V_N near the Si3N4/GaN(1-100) interface, at a depth of 3.5 Å in amorphous Si3N4 from interface 2, 3-fold coordinated by Si by HSE06 (remark: one site in one model; one charge is only metastable; this method missed its lab check) -> thermodynamic charge transition level ε(+1/0) referenced to the GaN valence band maximum 3.57 eV, conduction band minimum of GaN minus the (+1/0) charge transition level -0.36 eV, defect level (+1/0) above EV of a-Si3N4 2.62 eV, trap depth below the conduction band of amorphous Si3N4, +1/0 transition 1.82 eV
N vacancy with added F near the interface of SiO2 on the polar faces of GaN, SiO2/GaN interface 1, gallium-polar (0001) orientation of the GaN, 1.3 Å into the GaN by TASK (remark: one site in one model; a metastable level in HSE06; the same calculation in HSE06 missed its lab check) -> thermodynamic charge transition level ε(+2/+1) referenced to the GaN valence band maximum 1.42 eV